Calculated properties

PET-OMat-S (machine-learned potential) gives a two-dimensional (2D) nanosheet of Br2 Cl4 Cr1 Ti1 (remark: doubtful: the cell and its end members may not have kept one structure) a ΔE_mix vs. isostructural 2D TiCrCl₆ and 2D TiCrBr₆ of 0.822 meV/atom.